Simulation summary

When 5-ML WS$_2$ with AbA/BcB/AbA/BaB/AbA interlayer registry (sites lettered from the bottom, anions in capitals) is calculated with LDA (remark: not checked against measurements), the mean electrostatic potential at layer 2's atoms minus layer 1's (from the bottom) is -65.7 mV, the mean electrostatic potential at layer 3's atoms minus layer 2's (from the bottom) is 76.6 mV, the mean electrostatic potential at layer 4's atoms minus layer 3's (from the bottom) is -0.3 mV and the mean electrostatic potential at layer 5's atoms minus layer 4's (from the bottom) is -11.8 mV.
When a 5-layer stack of WSe2 in AbA BcB CbC BcB AbA stacking (sites lettered from the bottom, anions in capitals) is calculated with r2SCAN+rVV10 (remark: not checked against measurements), the mean electrostatic potential at layer 2's atoms minus layer 1's (from the bottom) is -39.4 mV, the electron transfer upward from layer 1 to layer 2 is 1.33 ×10¹² cm⁻², the mean electrostatic potential at layer 3's atoms minus layer 2's (from the bottom) is -0.5 mV, the electron transfer upward from layer 2 to layer 3 is -0.02 ×10¹² cm⁻², the mean electrostatic potential at layer 4's atoms minus layer 3's (from the bottom) is 0.5 mV and the electron transfer upward from layer 3 to layer 4 is 0.02 ×10¹² cm⁻².
When a 5-layer stack of BN in Ab Bc Ca Bc Ca stacking (sites lettered from the bottom, anions in capitals) is calculated with optB86b-vdW (remark: not checked against measurements), the mean electrostatic potential at layer 2's atoms minus layer 1's (from the bottom) is 163.2 mV, the mean electrostatic potential at layer 3's atoms minus layer 2's (from the bottom) is 140.9 mV, the mean electrostatic potential at layer 4's atoms minus layer 3's (from the bottom) is -135.3 mV and the mean electrostatic potential at layer 5's atoms minus layer 4's (from the bottom) is 112.3 mV.
When a 5-layer stack of MoS2 in AbA BcB CaC AbA CaC stacking (sites lettered from the bottom, anions in capitals) is calculated with optB86b-vdW (remark: not checked against measurements), the mean electrostatic potential at layer 2's atoms minus layer 1's (from the bottom) is -50.4 mV, the mean electrostatic potential at layer 3's atoms minus layer 2's (from the bottom) is -59.5 mV, the mean electrostatic potential at layer 4's atoms minus layer 3's (from the bottom) is -58.0 mV and the mean electrostatic potential at layer 5's atoms minus layer 4's (from the bottom) is 48.7 mV.
When a 4-layer stack of InSe in AbbA BccB CaaC BccB stacking (sites lettered from the bottom, anions in capitals) is calculated with LDA (remark: not checked against measurements), the mean electrostatic potential at layer 2's atoms minus layer 1's (from the bottom) is 6.0 mV, the mean electrostatic potential at layer 3's atoms minus layer 2's (from the bottom) is -15.1 mV and the mean electrostatic potential at layer 4's atoms minus layer 3's (from the bottom) is -2.1 mV.